At the DD-PBE0 on HSE06 geometries level, Cr_Zr in monoclinic zirconium dioxide (charge +1, spin 1/2, about C1 symmetry, nucleus: Zr with 7 O at 2.03 to 2.30 Å, 3.13 Å from the atom with the most spin) (remark: hardly checked against measurements for such a metal; the isotropic part is numerically unsure by about 3 MHz; the isotropic part lacks core polarization) shows an isotropic ⁹¹Zr hyperfine coupling a of -21.6 MHz. At the PBEsol on HSE06 geometries level, a nearest-neighbor Ti_Hf–N_O pair in HZO in Pc (polar orthorhombic phase, Hf and Zr in alternate (001) planes, charge 0, spin 1/2, on the O site with 2 Hf and 1 Zr at a mean 2.11 Å, about C1 symmetry, nucleus: Zr with 6 O at 2.02 to 2.27 Å and 1 N at 2.29 Å, 2.29 Å from the atom with the most spin) (remark: hardly checked against measurements for such a metal; this charge is never the stable one; the isotropic part is numerically unsure by about 3 MHz; the isotropic part lacks core polarization) shows an isotropic ⁹¹Zr hyperfine coupling a of 5.26 MHz.